We ran r²SCAN on trigonal KAu$_{3}$S$_{2}$ (P-3m1) and found that its bulk modulus B is 15 GPa.

When orthorhombic Tc$_{8}$NiPd (Amm2) is calculated with r²SCAN, the bulk modulus B is 297 GPa.

When tetragonal InNbO$_{3}$ (P4mm) is calculated with r²SCAN+rVV10, the bulk modulus B is 55 GPa.

When tetragonal Ta$_{2}$Si (I4/mcm) is calculated with GGA-PBEsol, the bulk modulus B is 228 GPa.

We ran r²SCAN+rVV10 on triclinic Fe$_{4}$SnSe$_{9}$ (P-1) and found that its bulk modulus B is 85 GPa.

When Cs2NaBiBr6 (Fm-3m) is calculated with r²SCAN+rVV10, the bulk modulus B is 20 GPa.

When TlCu2VO5 (P4mm) is calculated with r²SCAN+U+rVV10, the bulk modulus B is 53 GPa.

When rhombohedral ordered In$_{0.5}$Al$_{0.5}$F$_{3}$ (R-3) is calculated with r²SCAN, the bulk modulus B is 30 GPa.

We ran r²SCAN+U on monoclinic La$_{3}$CuO$_{6}$ (P2/m) and found that its bulk modulus B is 128 GPa.

When orthorhombic BeAl$_{2}$SiO$_{6}$ (Pna2$_{1}$) is calculated with r²SCAN, the bulk modulus B is 249 GPa.

When orthorhombic Al$_{4}$As$_{2}$S$_{3}$ (Cmc2$_{1}$) is calculated with r²SCAN+rVV10, the bulk modulus B is 46 GPa.

We ran r²SCAN on rhombohedral CoAl$_{7}$O$_{12}$ (R-3) and found that its bulk modulus B is 258 GPa.